Calculated properties

Compound, Space group, Functional, Abbe value based on the HSE06 electronic structure, HSE06 high-frequency dielectric constant in the independent-particle approximation, Linear absorption coefficient at a wavelength of 193 nm from HSE06 hybrid-functional bands [per μm]
Li2FeInO4, I-4m2, HSE06 with independent particles, 21.1, 3.93, 52.54
ilmenite-type MnGeO3, -, HSE06 with independent particles, 43.6, 3.60, 20.68